Simulation summary

With r²SCAN+rVV10, we obtain for Nb14C6NTe7Se7 [P321] an energy of formation of -0.79 eV/atom.
With r²SCAN+rVV10, we obtain for CsLa4InTe4 [R-3m] a net moment of 0.04 μB/atom.
Calculations on the (100) facet of CaLaScHfO6 [P21] with r²SCAN yield an ionization energy of 5.98 eV.
With r²SCAN+rVV10, we obtain for the (001) facet of Li2P2Se6 [C2/m] an ionization energy of 6.05 eV.
With HSE, we obtain for NaTlV2O4(PO4)2 [P-1] a volume of 14.4 Å³/atom.
When CdTe (F-43m) is measured, the band gap is 1.5 eV (bulk). Calculations on cadmium(II) telluride (CdTe) [P42/mnm] with HSE yield a computed least direct gap of 1.69 eV.
With r²SCAN, we obtain for Ag2Hg2In [P-3m1] an energy of formation of 0.04 eV/atom.
With r²SCAN, we obtain for barium silicofluoride (BaSiF6) [R-3m] an electron self-trapping energy of 1.27 eV, a depth of the self-trapped electron's level of 5.43 eV and an electron hopping barrier of 1.27 eV.
With HSE, we obtain for Cu3VSe4 [I-42m] a computed least direct gap of 1.00 eV and a computed band gap with spin-orbit coupling of 0.56 eV.
With r²SCAN, we obtain for Cu6Al19Se32 [P-42m] (remark: the magnetic order is undecided) a net moment of 0.02 μB/atom.
Calculations on the (001) facet of CeBiMg2Mo6O24 [P21] (on: anion) with r²SCAN yield an adsorption energy of H on an anion of -2.86 eV.
Calculations on KLa4P3Te2 [R-3m] with HSE yield a computed least direct gap of 1.05 eV, a computed band gap with spin-orbit coupling of 0.38 eV, a density of 4.95 g/cm³ and an energy above competing phases of 36 meV/atom.
Calculations on the (01-11) surface of BPO4NH3 [P3] with r²SCAN+D4 (remark: may be polar) yield a surface energy of 1.06 J/m2.
Calculations on the B_C defect in ordered Ge0.0625Si0.9375C [P3m1] with the study of a defect (r²SCAN+rVV10, against HSE06's band edges, with one trapped carrier's self-interaction removed) yield a defect's formation energy in mid-gap, under the growth that favours it of 1.87 eV.
Calculations on the (111) facet of Ti6Fe7Al16 [Fm-3m] with r²SCAN yield a surface energy of 1.94 J/m2.
Calculations on the (110) surface of Nb3Al2C2 [I4/mmm] with the study of adsorption in HSE06 (starting from r²SCAN's structures) yield an adsorption energy of H by HSE06 of -0.50 eV.